Computed values

r²SCAN gives the (311) surface of BaB6 in Pm-3m (3.8 Å film) a surface energy of 2.0 J/m2.

r²SCAN+SOC predicts that calcium incorporated on the magnesium sublattice (Ca_Mg) in tetragonal MgNaSb in P4/nmm (site fraction 1/16) (remark: doubtful: it includes the strain energy of another functional's geometry) has a substitution energy of -0.4 eV.

r²SCAN+rVV10 gives Zn substituting for Ge in α-quartz GeO2 in P3121 (1 in 9) a substitution energy of 5.6 eV.

PET-MAD-S 1.6 (machine-learned potential) gives tungsten incorporated on the niobium sublattice (W_Nb) in cubic perovskite NbBaO₃ (site fraction 1/7) a substitution energy of 2.4 eV.

SevenNet-0 (machine-learned potential) predicts that tetragonal Ni₂Ta₃ (110) in I4/mmm (film 4.5 angstroms in thickness) has a surface energy of 2.0 J/m2.

r²SCAN predicts that trigonal ordered Hf₀.₂₅Zr₀.₇₅Re₂ in P3m1 has a density of 15.56 g/cm³, a mean distance to the nearest neighbour of 2.741 Å, a lattice constant a of 5.265 Å, a lattice constant c of 8.632 Å, a mean distance from Hf to its 16 nearest neighbours of 3.118 Å and a mean distance from Zr to its 16 nearest neighbours of 3.122 Å.

GGA-PBEsol predicts that Zn substituting for Cu in CaCu2O4 in Pmna (1 in 8) has a calculated gap between filled and empty levels of 0.223 eV.

AM05 predicts that a neutral Ir vacancy (next to 6 Ca and 3 Sn) in CaIrSn in P31m (27-atom cell) has a density of states within about 0.4 eV of the Fermi level of 0.501 states/eV per atom.

BEEF-vdW predicts that monoclinic AlZnLa in C2/m has a density of states within about 0.4 eV of the Fermi level of 0.638 states/eV per atom.

vdW-DF predicts that a neutral vacancy on the lithium sublattice (V_Li) (site 4 of 6) in monoclinic TaLi₃O₄ in P2/c (supercell of 48 atoms) has a net spin moment of the cell of 1 μB and a largest spin moment on one atom of 0.341 μB.

r²SCAN+D3(BJ)-ATM gives Sr4BiTe2Br in I4/mmm a hole mass (harmonic mean over directions) of 0.441 m_e.

r²SCAN gives the (10-10) surface of Pt5Al in P-62m (12.4 Å film) a mean distance to the nearest neighbour of 2.618 Å, a distance between the film's outermost nuclei of 11.00 Å and a shortest distance between two atoms of 2.472 Å.

GGA-PBEsol gives monoclinic VMn₂Ca₂O₈ in C2 a bulk modulus of 136 GPa.

HSE predicts that indium incorporated on the cadmium sublattice (In_Cd) (site 1 of 3) in tetragonal Cd₆S₅Se in P-4m2 (site fraction 1/12) has a calculated widest gap near the Fermi level of 1.420 eV and a calculated gap between filled and empty levels of 0.000 eV.

HSE06+D3 predicts that a two-dimensional (2D) nanosheet of monoclinic Al₂S₂Se in C2/m (4 layers thick) has a calculated smallest direct gap of 3.210 eV and a hole mass (harmonic mean over directions) of 0.407 m_e.

r²SCAN+D3(BJ)+SOC gives Zn substituting for Cu in CuHg2GaTe4 in I-4 (1 in 5) (remark: doubtful: it includes the strain energy of another functional's geometry) a substitution energy of -0.1 eV.